Compound; System; Functional; Remark; Oxygen-17 quadrupolar coupling C_Q [MHz]
melt-quenched amorphous InGaZnO4 (quench rate 3 K/ps); "O atom (bonded to 2 In, 1 Ga and 1 Zn; 3.69 Å from the defect) at an O vacancy (charge +2; the missing O was bonded to 3 In; nearest metals In at 1.9 Å, In at 2.3 Å, In at 2.3 Å, Ga at 3.0 Å and Ga at 3.5 Å)"; HSE06 on r2SCAN geometries; "such values missed their lab check; a learned potential made the glass"; 2.31